Relaxed structures from a DFT study of O on C's site next to Sn on C's site in C (Fd-3m)

They can include metastable forms, forms that only their symmetry keeps from distorting, and reference structures, such as a clean host or a free molecule. Many lattices were held, and may come from another functional. Learned potentials proposed many of the starting structures, and made any amorphous part.

A supercell with the defect (94 C, 1 O and 1 Sn atoms, charge -2), relaxed in r2SCAN:
96
Lattice="-7.1196 3.5598 3.5598 -7.1196 -5.3397 1.7799 0 1.7799 8.8994" pbc="T T T"
C -4.013 -2.213 1.336
C -2.267 -0.441 1.285
C -6.68 -4.885 2.239
C -3.149 -1.318 2.209
C -1.402 0.454 2.171
C -4.902 -3.085 2.26
C -5.037 0.351 2.32
C -7.572 -4.003 3.114
C -5.784 -2.218 3.132
C -7.536 -0.418 3.121
C -4.039 -0.444 3.115
C -2.205 1.371 3.136
C -5.82 1.32 3.166
C -6.67 -3.121 4.018
C -8.394 -1.286 4.021
C -4.893 -1.347 4.02
C -6.688 0.447 4.035
C -3.129 0.462 3.993
C -8.473 2.222 4.01
C -4.888 2.233 4.023
C -10.062 -2.9 4.185
C -7.533 -2.224 4.915
C -5.777 -0.469 4.895
C -9.331 -0.423 4.912
C -2.236 -0.442 4.878
C -7.586 1.321 4.889
C -4.004 1.336 4.894
C -5.792 3.113 4.895
C -11.076 -2.136 4.987
C -6.711 2.204 5.745
C -8.421 -3.122 5.82
C -6.649 -1.359 5.8
C -8.464 0.45 5.794
C -4.901 0.41 5.756
C -1.33 0.443 5.772
C -3.116 2.226 5.793
C -10.225 -1.284 5.852
C -5.805 1.271 6.607
C -7.672 3.098 6.575
C -7.543 -4.036 6.676
C -5.745 -2.262 6.702
C -9.327 -2.219 6.697
C -7.556 -0.467 6.666
C -3.997 -0.466 6.654
C -11.125 -0.42 6.711
C -9.378 1.334 6.666
C -2.216 1.329 6.662
C -6.823 3.924 7.423
C -6.69 0.413 7.545
C -3.123 0.414 7.527
C -4.952 2.126 7.468
C -8.506 2.209 7.534
C -6.617 -3.143 7.608
C -12.027 -1.341 7.575
C -8.435 -1.34 7.563
C -4.881 -1.347 7.572
C -10.248 0.449 7.577
C -6.032 2.897 8.195
C -7.535 -2.234 8.44
C -9.332 -0.463 8.43
C -7.619 1.282 8.432
C -4.015 1.29 8.387
C -11.145 -2.231 8.46
C -12.915 -0.481 8.459
C -5.784 -0.455 8.45
C -11.128 1.329 8.463
C -0.461 1.331 8.474
O -5.434 3.871 8.724
C -3.052 2.127 9.174
C -8.422 -3.119 9.318
C -10.195 -1.314 9.329
C -8.472 0.427 9.335
C -4.905 0.436 9.335
C -6.754 2.149 9.296
C -10.229 2.227 9.336
C -6.671 -1.334 9.353
C -11.962 0.421 9.384
Sn -4.213 3.533 10.032
C -9.306 -2.252 10.179
C -7.577 -0.457 10.233
C -10.891 -0.31 10.183
C -5.83 1.299 10.231
C -9.289 1.388 10.24
C -7.538 3.137 10.218
C -5.771 -2.172 10.289
C -8.449 -1.337 11.127
C -6.698 0.425 11.12
C -10.145 0.519 11.122
C -8.415 2.262 11.117
C -6.674 4.04 11.174
C -11.1 1.357 12.033
C -9.338 3.122 12.005
C -9.255 -0.361 12.06
C -12.93 -0.323 12.239
C -10.227 2.24 12.912
C -12.013 0.518 12.997

A supercell with the defect (94 C, 1 O and 1 Sn atoms, charge -2), relaxed in HSE06:
96
Lattice="-7.1196 3.5598 3.5598 -7.1196 -5.3397 1.7799 0 1.7799 8.8994" pbc="T T T"
C -4.014 -2.214 1.337
C -2.267 -0.442 1.286
C -6.68 -4.885 2.238
C -3.148 -1.317 2.21
C -1.402 0.455 2.172
C -4.901 -3.085 2.26
C -5.039 0.351 2.32
C -7.572 -4.003 3.114
C -5.785 -2.218 3.132
C -7.536 -0.418 3.12
C -4.038 -0.445 3.116
C -2.205 1.37 3.137
C -5.822 1.321 3.167
C -6.67 -3.121 4.018
C -8.394 -1.286 4.022
C -4.892 -1.347 4.02
C -6.688 0.447 4.036
C -3.128 0.462 3.993
C -8.473 2.222 4.011
C -4.888 2.234 4.022
C -10.063 -2.899 4.184
C -7.534 -2.224 4.914
C -5.778 -0.468 4.895
C -9.331 -0.423 4.912
C -2.235 -0.442 4.879
C -7.586 1.321 4.89
C -4.005 1.336 4.895
C -5.792 3.113 4.895
C -11.078 -2.135 4.987
C -6.711 2.205 5.746
C -8.421 -3.122 5.819
C -6.648 -1.36 5.8
C -8.464 0.45 5.794
C -4.9 0.411 5.756
C -1.33 0.443 5.773
C -3.116 2.226 5.792
C -10.224 -1.284 5.852
C -5.806 1.271 6.606
C -7.671 3.098 6.576
C -7.542 -4.036 6.677
C -5.746 -2.261 6.701
C -9.327 -2.219 6.697
C -7.556 -0.467 6.666
C -3.998 -0.466 6.654
C -11.126 -0.419 6.711
C -9.378 1.334 6.666
C -2.216 1.329 6.662
C -6.821 3.926 7.425
C -6.69 0.413 7.545
C -3.123 0.414 7.527
C -4.951 2.126 7.468
C -8.505 2.21 7.535
C -6.618 -3.143 7.607
C -12.027 -1.341 7.575
C -8.434 -1.34 7.562
C -4.881 -1.347 7.572
C -10.247 0.449 7.577
C -6.032 2.896 8.195
C -7.535 -2.234 8.439
C -9.331 -0.463 8.429
C -7.619 1.282 8.431
C -4.016 1.289 8.386
C -11.145 -2.231 8.46
C -12.914 -0.48 8.461
C -5.784 -0.455 8.45
C -11.128 1.329 8.463
C -0.462 1.331 8.475
O -5.433 3.868 8.724
C -3.051 2.127 9.173
C -8.422 -3.119 9.318
C -10.194 -1.316 9.328
C -8.472 0.426 9.335
C -4.905 0.436 9.334
C -6.755 2.148 9.297
C -10.228 2.226 9.336
C -6.67 -1.334 9.353
C -11.963 0.421 9.383
Sn -4.213 3.534 10.031
C -9.305 -2.251 10.179
C -7.577 -0.457 10.233
C -10.89 -0.309 10.182
C -5.831 1.298 10.23
C -9.289 1.389 10.24
C -7.538 3.137 10.219
C -5.772 -2.172 10.289
C -8.45 -1.337 11.127
C -6.698 0.425 11.12
C -10.143 0.52 11.123
C -8.415 2.262 11.117
C -6.676 4.039 11.175
C -11.1 1.356 12.034
C -9.338 3.122 12.005
C -9.255 -0.36 12.058
C -12.931 -0.323 12.24
C -10.227 2.24 12.912
C -12.011 0.52 12.998

A supercell with the defect (94 C, 1 O and 1 Sn atoms, charge -2), relaxed in PBEsol:
96
Lattice="-7.1196 3.5598 3.5598 -7.1196 -5.3397 1.7799 0 1.7799 8.8994" pbc="T T T"
C -4.014 -2.214 1.337
C -2.269 -0.442 1.287
C -6.682 -4.886 2.238
C -3.149 -1.318 2.211
C -1.403 0.455 2.172
C -4.902 -3.087 2.26
C -5.042 0.345 2.327
C -7.573 -4.002 3.114
C -5.786 -2.218 3.131
C -7.537 -0.418 3.121
C -4.037 -0.445 3.117
C -2.205 1.369 3.137
C -5.822 1.32 3.168
C -6.672 -3.121 4.018
C -8.395 -1.286 4.023
C -4.893 -1.347 4.019
C -6.689 0.446 4.038
C -3.128 0.461 3.994
C -8.474 2.221 4.012
C -4.889 2.233 4.022
C -10.061 -2.898 4.187
C -7.535 -2.224 4.914
C -5.778 -0.47 4.895
C -9.333 -0.424 4.913
C -2.234 -0.442 4.88
C -7.587 1.321 4.891
C -4.005 1.335 4.895
C -5.793 3.113 4.896
C -11.079 -2.137 4.986
C -6.711 2.205 5.747
C -8.421 -3.122 5.82
C -6.649 -1.359 5.801
C -8.465 0.45 5.796
C -4.9 0.409 5.755
C -1.33 0.443 5.774
C -3.117 2.226 5.794
C -10.225 -1.284 5.853
C -5.807 1.269 6.605
C -7.672 3.097 6.577
C -7.542 -4.036 6.677
C -5.746 -2.261 6.7
C -9.328 -2.22 6.697
C -7.557 -0.467 6.666
C -3.998 -0.467 6.654
C -11.127 -0.42 6.712
C -9.378 1.334 6.668
C -2.216 1.329 6.663
C -6.824 3.928 7.427
C -6.69 0.414 7.546
C -3.123 0.412 7.527
C -4.952 2.122 7.467
C -8.504 2.21 7.536
C -6.617 -3.147 7.604
C -12.029 -1.341 7.577
C -8.434 -1.341 7.562
C -4.881 -1.347 7.572
C -10.248 0.45 7.578
C -6.029 2.898 8.195
C -7.535 -2.236 8.439
C -9.332 -0.463 8.43
C -7.616 1.286 8.433
C -4.017 1.288 8.386
C -11.146 -2.233 8.462
C -12.915 -0.477 8.46
C -5.785 -0.455 8.45
C -11.128 1.331 8.462
C -0.463 1.331 8.476
O -5.393 3.887 8.684
C -3.051 2.124 9.172
C -8.423 -3.119 9.318
C -10.197 -1.314 9.329
C -8.471 0.429 9.336
C -4.906 0.436 9.335
C -10.227 2.227 9.336
C -6.749 2.157 9.303
C -6.671 -1.335 9.352
C -11.962 0.427 9.379
Sn -4.216 3.523 10.039
C -9.307 -2.25 10.181
C -7.578 -0.458 10.233
C -10.886 -0.296 10.172
C -5.83 1.298 10.232
C -9.287 1.39 10.24
C -7.536 3.139 10.222
C -5.773 -2.175 10.287
C -8.453 -1.337 11.127
C -6.7 0.424 11.121
C -10.146 0.52 11.124
C -8.414 2.263 11.119
C -6.677 4.037 11.175
C -11.101 1.356 12.034
C -9.339 3.122 12.006
C -9.256 -0.361 12.058
C -12.935 -0.33 12.233
C -10.228 2.24 12.913
C -12.011 0.515 12.993

A supercell with the defect (94 C, 1 O and 1 Sn atoms, charge -2), relaxed in RPBE:
96
Lattice="-7.1196 3.5598 3.5598 -7.1196 -5.3397 1.7799 0 1.7799 8.8994" pbc="T T T"
C -4.014 -2.214 1.337
C -2.268 -0.442 1.287
C -6.681 -4.885 2.238
C -3.148 -1.318 2.211
C -1.403 0.455 2.171
C -4.902 -3.086 2.26
C -5.039 0.346 2.324
C -7.573 -4.003 3.114
C -5.785 -2.218 3.132
C -7.537 -0.418 3.121
C -4.037 -0.445 3.117
C -2.205 1.368 3.137
C -5.82 1.32 3.167
C -6.672 -3.121 4.017
C -8.395 -1.286 4.023
C -4.892 -1.347 4.02
C -6.688 0.447 4.037
C -3.128 0.461 3.993
C -8.473 2.221 4.012
C -4.888 2.233 4.022
C -10.059 -2.899 4.188
C -7.535 -2.224 4.914
C -5.778 -0.469 4.895
C -9.332 -0.424 4.913
C -2.234 -0.442 4.879
C -7.587 1.321 4.89
C -4.004 1.335 4.895
C -5.793 3.113 4.896
C -11.079 -2.137 4.987
C -6.711 2.205 5.747
C -8.421 -3.121 5.821
C -6.649 -1.359 5.801
C -8.464 0.45 5.795
C -4.9 0.41 5.756
C -1.329 0.443 5.773
C -3.116 2.226 5.793
C -10.225 -1.284 5.853
C -5.806 1.27 6.606
C -7.672 3.097 6.575
C -7.542 -4.035 6.677
C -5.746 -2.261 6.701
C -9.328 -2.219 6.697
C -7.557 -0.467 6.666
C -3.998 -0.467 6.654
C -11.127 -0.42 6.712
C -9.378 1.333 6.667
C -2.216 1.329 6.663
C -6.824 3.928 7.425
C -6.69 0.414 7.546
C -3.122 0.413 7.527
C -4.95 2.124 7.468
C -8.504 2.21 7.536
C -6.618 -3.144 7.606
C -12.028 -1.341 7.576
C -8.434 -1.34 7.562
C -4.881 -1.347 7.572
C -10.248 0.45 7.578
C -6.031 2.897 8.194
C -7.535 -2.235 8.439
C -9.332 -0.463 8.429
C -7.617 1.285 8.432
C -4.016 1.288 8.387
C -11.145 -2.232 8.461
C -12.916 -0.478 8.459
C -5.785 -0.455 8.45
C -11.128 1.331 8.462
C -0.462 1.331 8.475
O -5.414 3.888 8.7
C -3.051 2.124 9.173
C -8.422 -3.12 9.318
C -10.196 -1.315 9.329
C -8.471 0.427 9.336
C -4.906 0.436 9.335
C -10.228 2.226 9.336
C -6.75 2.153 9.302
C -6.671 -1.335 9.353
C -11.963 0.425 9.38
Sn -4.214 3.527 10.036
C -9.307 -2.251 10.18
C -7.578 -0.458 10.233
C -10.889 -0.302 10.176
C -5.83 1.298 10.232
C -9.288 1.389 10.24
C -7.536 3.138 10.221
C -5.773 -2.174 10.288
C -8.452 -1.337 11.127
C -6.699 0.424 11.121
C -10.146 0.519 11.124
C -8.414 2.263 11.118
C -6.676 4.038 11.174
C -11.101 1.356 12.033
C -9.338 3.121 12.006
C -9.256 -0.362 12.058
C -12.934 -0.326 12.235
C -10.228 2.24 12.912
C -12.011 0.516 12.994
